compound	space group	system	method	remark	substitution energy [eV]
Ga5Al3Sb8	Cmm2, orthorhombic	substitutional Se on the Sb site (next to 3 Al and 1 Ga), on 1 of 16 sublattice sites	r²SCAN+SOC	doubtful: it includes the strain energy of another functional's geometry	-0.01
NpH2	Fm-3m	Ti substituting for Np, 1 in 8	MACE-MPA-0 (machine-learned potential)	not the ground state	-0.54